Computed values

crystal & system & theory & remark & result \\
\hline
fluorine-passivated Si(100)-2×1 surface with a single F on every dimer atom & surface Si atom (bonded to F and 2 Si, and to C of the adsorbate; 1.4 Å below the adsorbate-free surface's top heavy atom) beside reacted CoCp(CO)2 (inserted into a surface Si-Si bond), surface coverage 0.85 nm⁻² & r²SCAN+rVV10 & other products may be lower & length of the Si–F bond 1.61 Å; smallest bond length d(Si–Si) 2.35 Å; longest Si–Si bond 2.36 Å; r(Si_surf–C_ads) 1.87 Å \\
bare RuAl(110) & Si atom (in C2H6FSi; bonded to F and 2 C, and to Ru of the surface) of reacted SiMe3F (split into C2H6FSi (on Ru) and CH3 (on Ru)), coverage 1.00 per nm² & r²SCAN+rVV10 & other products may be lower & length of the Si–F bond 1.69 Å; length of the Si–C bond 1.88 Å; adsorbate–surface Si–Ru bond length 2.42 Å; height above the topmost non-hydrogen atom of the adsorbate-free surface 2.4 Å \\
(101)-oriented α-cristobalite SiO₂ with 4.9 × 10¹⁴ surface F atoms/cm² & surface Si atom (bonded to F and 3 O, and to N of the adsorbate; 1.2 Å below the adsorbate-free surface's top heavy atom) beside intact adsorbed pyridine, surface coverage 0.61 nm⁻² & r²SCAN+rVV10 & - & length of the Si–F bond 1.60 Å; minimum bond distance r_min(Si–O) 1.64 Å; largest bonded Si–O distance 1.69 Å; r(Si_surf–N_ads) 2.11 Å \\
bare CoSi2(111), ending in a Si-Co-Si trilayer & Si atom (bonded to 2 F, and to Co and Si of the surface) of intact adsorbed SiF2, coverage 0.91 per nm² & r²SCAN+rVV10 & - & length of the Si–F bond 1.59 Å; adsorbate–surface Si–Co bond length 2.16 Å; Si–Si bond length to the surface 2.40 Å; height above the topmost non-hydrogen atom of the adsorbate-free surface 1.6 Å \\
gaseous fluorotrimethylsilane (SiMe3F) & Si atom (bonded to F and 3 C), molecule in vacuo & r²SCAN+rVV10 & - & length of the Si–F bond 1.61 Å; length of the Si–C bond 1.86 Å \\